First-principles data

compound	space group	system	method	remark	result
Ti4GaSn	P-6m2	1 + 1 superlattice	MACE-MPA-0 (machine-learned potential)	-	cell volume per atom 17.3 Å³ per atom
tetragonal PtCoFe	I4mm, tetragonal	-	DFT-PBE	-	near-Fermi-level density of states (DOS, window half-width ≈ 0.4 eV) 1.054 states/eV per atom; spin polarization ratio near the Fermi energy -53.01 %; largest local spin magnetic moment μ_spin 2.841 Bohr magnetons
orthorhombic VTiO4	Cmmm, orthorhombic	(1,1) superlattice	DFT-r2SCAN	-	magnetic moment 0.17 μ_B/atom
cadmium(II) bromide (CdBr2)	-	nanosheet	DFT-HSE06	-	E_vac − E_CBM 3.55 eV
tetragonal Ga4AsPSb2	P-4m2, tetragonal	(2,2) superlattice	DFT-PBE	-	cell volume per atom 26.0 Å³ per atom
GaBIn2P4	P-4m2	1 + 1 superlattice	DFT-PBE	doubtful	electron effective mass 0.26 m_0
cubic barium tin oxide	Pm-3m, cubic	-	DFT-PBE	-	formation enthalpy -2.05 eV per atom
trigonal Mg6O4SeS	P-3m1, trigonal	(2,2) superlattice	DFT-PBE	doubtful: it includes the strain energy of another functional's geometry	formation enthalpy -2.00 eV per atom
hexagonal Ni2SeTe	P-6m2, hexagonal	-	DFT-PBE	-	cell volume per atom 17.1 Å³ per atom
monoclinic PtPdGeSi	P21, monoclinic	(2,2) superlattice	PW91	-	calculated E_gap 0.00 eV
trigonal CdZnSeTe	P3m1, trigonal	(2,2) superlattice	DFT-PBEsol	-	cell volume per atom 27.9 Å³ per atom
WSTe	-	sheet, two layers, parallel, S over Te	r²SCAN+D3(BJ)	doubtful	E_vac − E_CBM 3.07 eV
tetragonal Zn2Al2Ni3Mn	P4mm, tetragonal	(2,2) superlattice	WC	-	magnetic moment 0.30 μ_B/atom
molybdenum(IV) sulfide (MoS2)	-	nanosheet, 2L, θ = 0°, S-over-hollow registry	r²SCAN+rVV10	-	calculated smallest direct gap 1.819 eV
tetragonal PtRh	P4/mmm, tetragonal	(1,1) superlattice	DFT-PBE	-	density 16.70 g/cm3; mean NN distance 2.756 Å; a 2.759 Å; cell parameter along the c axis 3.893 Å; mean bond length at the Pt site for 12-fold coordination 2.757 Å; mean bond length at the Rh site for 12-fold coordination 2.757 Å
hexagonal Nb2TaHfC4	P-6m2, hexagonal	(2,2) superlattice	MACE-MPA-0 (machine-learned potential)	-	formation enthalpy -0.50 eV per atom